Simulation summary

1. VGeSi (F222), +1.6% biaxial strain in the (010) plane: DFT (PBE) volume 14.1 Å³/atom
2. Co2PdNi (P-6m2): EAM (force field) volume 12.2 Å³/atom
3. NaYAsBr (R3m), +2% biaxial strain in the (0001) plane, other dimensions held: HSE06 hybrid DFT computed smallest direct gap 3.061 eV
4. magnesium sulfide (MgS) (P6_3mc): DFT (PBEsol) electron effective mass 0.25 m_e
5. W2TeO9 (Cmmm): PET-OMat-S (machine-learned potential) shear modulus (Hill average) 108.7 GPa, Young's modulus (Hill average) 264.9 GPa, Poisson's ratio (Hill average) 0.219, longitudinal speed of sound in a polycrystal 7.249 km/s, transverse speed of sound in a polycrystal 4.347 km/s, elastic Debye temperature 575.7 K
6. CrMoC2 (P4/mmm): LAK (remark: doubtful: it includes the strain energy of another functional's geometry) formation energy 0.15 eV/atom
7. VSnS4 (P3m1): HSE06 hybrid DFT largest spin moment on one atom 1.347 μB
8. Pb2SnTiO6 (I4/m), -2% biaxial strain in the (100) plane: DFT-LDA computed smallest direct gap 2.206 eV
9. Al6NP3Sb2 (P3m1), at 6 GPa: r2SCAN meta-GGA change in volume -6.825 %
10. CSi7 (P-43m): r2SCAN meta-GGA density 2.508 g/cm³, mean distance to the nearest neighbour 2.130 Å, lattice constant a 5.169 Å, mean distance from the C site to its 4 nearest neighbours 2.015 Å
11. Cu2ZnSnO4 (P4mm): PBE+D3(BJ) computed band gap 0.00 eV
12. MgAl2 (Fd-3m), -0.75% biaxial strain in the (001) plane: MACE-MPA-0 (machine-learned potential) (remark: without LO-TO splitting) highest zone-center phonon 310 cm-1